Calculated properties

amorphous phase of InGaZnO$_{4}$ (3 K/ps quench), In atom (bonded to 5 O and 1 H; to 6 O without the defect; 1.99 Å from the defect) at an O vacancy holding two H (charge +2; as one H on metal and a hydroxyl; the missing O was bonded to 3 In and 1 Zn; nearest metals In at 2.1 Å, In at 2.1 Å, In at 2.6 Å, Zn at 2.7 Å and Ga at 3.2 Å) by r²SCAN (remark: such values missed their lab check, which had only other elements; a learned potential made the glass) => quadrupole coupling C_Q of ¹¹⁵In -136 MHz, field-gradient asymmetry η 0.53